Calculated properties

Formula; System; Method; Remark; ¹⁷O quadrupole coupling C_Q (eQV_zz/h) [MHz]; ηQ
a-InGaZnO4 at a low density of 5.53 g/cm³; "O atom (bonded to 1 Ga and 2 Zn; 3.11 Å from the defect) at interstitial H (charge -1; as H on metal; nearest metals Zn at 1.6 Å, Zn at 1.7 Å, In at 2.3 Å, Ga at 3.3 Å and Zn at 3.5 Å)"; r2SCAN; "such values missed their lab check; a learned potential made the glass; usually not the lowest form at this charge"; 3.74; 0.80